{"formula": "gas-phase DEA reaction BH2(PH3) + e⁻ → BH(PH3)⁻ + H", "xc": "PBE0-D3(BJ)//ωB97X-D3(BJ)", "remark": "not checked against measurements", "reaction threshold energy from thermochemistry at 0 K [eV]": 3.68}